crystal; space group; functional; remark; result
Ba3B10O17Br2; C2/c; DFT (r2SCAN); -; "Ba 5p orbital occupancy per atom 6.0; occupied Ba 5p band centre relative to the VBM -11.40 eV; B 2p orbital occupancy per atom 1.1; occupied B 2p band centre relative to the VBM -6.48 eV; O 2p orbital occupancy per atom 5.0; occupied O 2p band centre relative to the VBM -4.45 eV"
In2MgZn; R-3m, No. 166; DFT (r2SCAN); -; "Zn 3d PDOS at EF (states/eV/Zn atom) 0.008; In 5s PDOS at EF (states/eV/In atom) 0.092; In 5p PDOS at EF (states/eV/In atom) 0.37"
Nb4RhW; P2/m, No. 10; DFT (r2SCAN); -; "elastic constant C11 317 GPa; elastic constant C12 158 GPa; elastic constant C13 170 GPa; elastic constant C22 307 GPa; elastic constant C23 176 GPa; elastic constant C33 309 GPa"
Bi12Ni4Sr; Im-3, No. 204; r2SCAN+rVV10; metallic, and in good metals electrons carry most of the heat; "Pugh's ratio B/G 2.83; speed of longitudinal sound waves 3.14 km s⁻¹; shear sound velocity 1.54 km s⁻¹; mean sound speed 1.73 km s⁻¹; Debye temperature θD 173 K; minimum phonon thermal conductivity 0.39 W m-1 K-1"
CdNdTl; P63/mmc, No. 194; DFT (r2SCAN); -; "Tl 6p orbital occupancy per atom 2.8; band center ε_6p − EF of occupied Tl states -1.89 eV"
HfLaN3Zr; P21/m, No. 11; DFT (r2SCAN); -; "Vzz(La) -5.43 ×10²¹ V/m²; EFG asymmetry (La) 0.71; absolute value of eQV_zz/h at the lanthanum nucleus 27.1 MHz; highest zero-field quadrupole resonance frequency of the La nuclei 5.49 MHz; Vzz(Hf) -15.2 ×10²¹ V/m²; EFG asymmetry (Hf) 0.59"
GaMg14Zn; Amm2, No. 38; DFT (r2SCAN); -; "absolute value of eQV_zz/h at the gallium nucleus 12.2 MHz; highest zero-field quadrupole resonance frequency of the Ga nuclei 6.17 MHz"
AsGaSbSr2; P21/m, No. 11; r2SCAN+rVV10; -; mean ε2 over 800–2500 nm (interband only, no Drude term) 4.3